DFT results

Formula & Case & Method & Remark & log10 of the rate in s⁻¹ per unoccupied site for gas-phase reactant at 1 Torr crossing the barrier at 300 °C & log10 of the rate in s⁻¹ per unoccupied site for gas-phase reactant at 1 Torr crossing the barrier at 400 °C & log10 of the rate in s⁻¹ per unoccupied site for gas-phase reactant at 1 Torr crossing the barrier at 500 °C \\
\hline
clean adatom-covered Ge(111)-(2×2) surface & reaction SiCl4(g) → SiCl3* + Cl* (dissociative adsorption; SiCl3 goes to the Ge rest atom and Cl to the Ge adatom) at an adatom and the nearest rest atom (bare Ge and bare Ge), 1.66 nm² cell & transition-state theory on RPBE//r²SCAN+rVV10 & r2SCAN+rVV10 missed its lab check on barriers & -9.0 & -7.5 & -6.3 \\